Calculated properties

* Mo4Te5Se3, 2D form: r2SCAN (remark: doubtful: the cell and its end members may not have kept one structure) ΔE_mix vs. isostructural 2D MoSe2 and 2D MoTe2 10.50 meV per atom
* Mo4TeSe7, sheet: Stillinger-Weber (force field) (remark: doubtful: the cell and its end members may not have kept one structure) ΔE_mix vs. isostructural 2D MoSe2 and 2D MoTe2 8.940 meV per atom